When Cs$_2$Sr$_2$HfTi$_2$O$_8$F$_2$ (Fmm2, #42) is calculated with r2SCAN+rVV10, the atomic volume is 14.9 Å3/atom.

When Ni2GeO4 (Fd-3m) (face: (1 1 1)) is calculated with r2SCAN, the E$_{surf}$ of the energetically most favourable (111) termination is 1.88 J/m².

When Pd$_9$Zn$_9$Si$_2$ (I4mm, #107) is calculated with r2SCAN, the net magnetic moment μ is 0.00 μB/atom.

When As2O5 (P41212) is calculated with HSE06, the calculated E$_g$ (direct) is 3.73 eV, the calculated E$_g$ (with SOC) is 3.73 eV, the theoretical density is 4.45 g/cm³ and the energy above the lowest-energy combination of other phases is -130 meV per atom. Measurements on As2O5 (amorphous) find a density of 4.32 g/cm³ (298 K).

We ran r2SCAN on CsAlW$_2$O$_8$ (Cmcm, #63) and found that its bulk modulus is 83 GPa.

When NaAgGeSeS$_2$ (Cc, #9) is calculated with r2SCAN+rVV10, the formation enthalpy is -0.61 eV per atom.

We ran r2SCAN on Ag2Hg2SiSe2S3 (C2) and found that its atomic volume is 24.4 Å3/atom.

When HfAlSi (Cmcm, #63) is calculated with r2SCAN, the modulus of rigidity is 78 GPa and the Young's modulus E is 193 GPa.

When LaIr$_2$Si$_2$ (I4/mmm, #139) is calculated with r2SCAN, the theoretical density is 10.90 g/cm³, the energy above the lowest-energy combination of other phases is -87 meV per atom, the cohesion energy is 6.63 eV per atom and the density of states at the Fermi level is 0.31 per eV per atom.

We ran r2SCAN+rVV10 on NdOBr (P4/nmm, #129) (face: (0 0 1)) and found that its proportion of the equilibrium crystal habit covered by {001} faces is 66 %.

We ran r2SCAN on La12CuIr5O36 (P-1) and found that its bulk modulus is 82 GPa.

When Cu$_7$HgW$_8$O$_{32}$ (C2, #5) is calculated with r2SCAN+U, the maximum atomic magnetic moment μ$_{max}$ is 0.75 μB, the saturation magnetization is 0.02 T and the E(lowest non-FM order) − E(FM) is -4 meV per magnetic atom.

When orthorhombic Y$_3$Ge$_5$ is calculated with r2SCAN, the modulus of rigidity is 46 GPa and the Young's modulus E is 116 GPa.

We ran r2SCAN+rVV10 on ordered Na$_{0.5}$Li$_{0.5}$GaGeSe$_4$ (P$\bar{4}$, #81) and found that its theoretical density is 4.29 g/cm³, its energy above the lowest-energy combination of other phases is 26 meV per atom and its cohesion energy is 3.45 eV per atom.

When a (102) slab of Sm$_3$Er$_2$Pt$_2$Pb (I$\bar{4}$2m, #121) is calculated with r2SCAN, the work function φ is 3.24 eV.

We ran r2SCAN on ScS$_2$ (C2/m, #12) and found that its theoretical density is 2.83 g/cm³, its energy above the lowest-energy combination of other phases is 74 meV per atom and its cohesion energy is 5.05 eV per atom.

When a (11$\bar{2}$0) slab of Ho$_2$ScHfRe$_6$Os$_2$ (P3m1, #156) is calculated with PBEsol, the work function φ is 4.14 eV.

When copper dissolved at low concentration in Ti$_5$N$_4$ (P$\bar{1}$, #2) is calculated with r2SCAN, the ΔH$_{sol}$(Cu) is 2.81 eV, the enthalpy of dissolution per Cu atom at saturation is 2.84 eV, the change in supercell volume due to one Cu atom is 0.0 Å³ and the excess of the dissolution enthalpy at saturation over its element-referenced value is 0.02 eV.

When the (001) surface of Zr3Ta2Ga3C (P4/mmm) is calculated with r2SCAN, the E$_{surf}$ is 1.53 J/m².

When Ti$_5$O (C2/c, #15) is calculated with r2SCAN, the formation enthalpy is -1.02 eV per atom.

We ran r2SCAN on ThZr$_2$N$_4$ (Pnma, #62) and found that its theoretical density is 8.29 g/cm³, its energy above the lowest-energy combination of other phases is 29 meV per atom and its cohesion energy is 7.03 eV per atom.

When Mg$_3$Mn$_2$Ti$_5$N$_{10}$ (P2$_1$/m, #11) is calculated with r2SCAN, the theoretical density is 4.88 g/cm³, the energy above the lowest-energy combination of other phases is 7 meV per atom, the cohesion energy is 5.59 eV per atom and the density of states at the Fermi level is 0.22 per eV per atom.

We ran r2SCAN on the (41-50) surface of NaLu6Pt7 (R-3) and found that its E$_{surf}$ is 1.24 J/m².

When LaSeCl (Pca21) is calculated with a learned potential, on a structure that the potential relaxed and DFT didn't, the volume after relaxation with a machine-learning interatomic potential instead of DFT is 29.40 Å3/atom, the formation energy from a machine-learning potential on its own relaxed structure without DFT relaxation is -2.473 eV per atom and the ΔE$_{MLIP}$ vs. competing phases (MLIP-relaxed, not DFT-relaxed) is 91 meV per atom.